{"formula": "AlNiIrNb", "sg": "F4̄3m", "xc": "PET-OMat-S (machine-learned potential)", "volume [Å³/atom]": 14.6}
{"formula": "InRb₂AsI₆", "sg": "R3", "case": "1 GPa", "xc": "MACE-MPA-0+D3(BJ) (machine-learned potential)", "volume [Å³/atom]": 39.8}
{"formula": "Cu₆AuGe", "sg": "P6̄m2", "xc": "LDA", "volume [Å³/atom]": 12.2}
{"formula": "Ga₃In₂N₂As₃", "sg": "Imm2", "xc": "HSEsol", "volume [Å³/atom]": 19.0}
{"formula": "In₂Zr", "sg": "Fddd", "xc": "LDA", "volume [Å³/atom]": 21.8}
{"formula": "SnHfO₄", "sg": "P2/c", "xc": "r2SCAN", "volume [Å³/atom]": 13.8}
{"formula": "CdAg₂Se₄", "sg": "I4₁/a", "case": "8 GPa", "xc": "HSEsol", "volume [Å³/atom]": 19.9}
{"formula": "Mn₂ScSi₂", "sg": "I4/mmm", "xc": "TM", "volume [Å³/atom]": 14.2}
{"formula": "SiSeS", "sg": "P21", "xc": "SCAN+rVV10", "volume [Å³/atom]": 24.9}
{"formula": "Al₄InSb₃As₂", "sg": "R3m", "xc": "PBEsol", "volume [Å³/atom]": 27.7}
{"formula": "LuY₂Mg₃", "sg": "P4/mmm", "xc": "r2SCAN", "volume [Å³/atom]": 27.1}
{"formula": "Zr3TaC2N2", "sg": "R-3m", "case": "+3% biaxial strain in the (0001) plane", "xc": "HSE06", "volume [Å³/atom]": 12.4}